DFT results

At the PBEsol level, Si: silicon with 1 B and 1 F added, and 3 Si removed, in charge state −1, structure fde0d0 shows an energy relative to the initial configuration of -0.58 eV.